Formula & Space group & Functional & Computed bandgap [eV] \\
\hline
triclinic C$_{2}$H$_{7}$N$_{3}$O$_{2}$ & P$\bar{1}$ & HSE06+D3 & 5.19 \\
rhombohedral Ga$_{4}$Al$_{3}$N$_{4}$As$_{3}$ & R3m & DFT (PBEsol) & 0.00 \\